Simulation summary

According to r2SCAN meta-GGA, half-Heusler MgCuBi in F-43m has a highest mode slope of 6.4 cm-1/GPa, a highest mode Gruneisen parameter of 2.16, a least Gruneisen parameter of modes from 50 cm-1 of 2.16 and a bulk modulus of 64 GPa.

At the r2SCAN meta-GGA level, Zr6Bi2P in P-62m shows a superconducting temperature at other mu star (0.10) of 4.0 K and a superconducting temperature at other mu star (0.16) of 1.8 K.

According to r2SCAN meta-GGA, Al2AsP in P-4m2 has a strongest infrared line of 417 cm-1, a strongest infrared line's intensity of 968 km/mol, a total infrared intensity of 1741 km/mol and a highest polar longitudinal frequency of 462 cm-1.

According to r2SCAN meta-GGA, RbMgBO3 in P213 has a largest shear thickness coupling k2 of 0.0 %, a largest clamped film e31f of 0.01 C/m² and a largest harvesting figure of 0 GPa.